DFT results

rVV10 run on Si6C5Ge in P1 finished: density of states within about 0.4 eV of the Fermi energy = 0.083 states/eV per atom
r²SCAN run on (0001) ordered Hf0.25Ti0.75 surface in P63/mmc, 4.7 Å thick film finished: γ_surf = 1.92 J m-2